According to SevenNet-l3i5 (machine-learned potential), CoNi2Cu(1 0 0) surface [I4/mmm] (3.5 Å thick) has a surface energy of 1.88 J m-2. At the GGA-PBEsol level, La6Ag5Al [Cmmm] shows an atomic volume of 26.5 Å3/atom. At the HSE level, the Sb(Sn) defect (site 2 of 2) in CaPd12Sn3 [P4/mmm] (sublattice concentration 1/6) shows a N(E) within ~0.4 eV of E_F of 0.237 states/eV per atom. According to MS-PBEl, the Zn(Nb) defect (site 3 of 3) in Nb5Si3 (pentaniobium trisilicide) [Fmmm] (sublattice concentration 1/20) (remark: doubtful: it includes the strain energy of another functional's geometry) has a substitution energy of 2.10 eV. According to r²SCAN, Co2FeNi [Pmm2] (remark: doubtful: this method may have relaxed the cell to another structure than the given one) has a net magnetization of 1.83 μB per atom. At the GGA-PBEsol level, TaSiP [P4/nmm] shows an atomic volume of 14.8 Å3/atom. At the r²SCAN+SOC level, IrCu(1 0 0) surface [C2/m] (10.7 Å thick) shows a work function of 5.18 eV. According to HSE, the (110) surface of ZrCo2Al [Fm-3m] (6.4 Å film) (remark: doubtful) has a N(E) within ~0.2 eV of E_F of 0.312 states/eV per atom.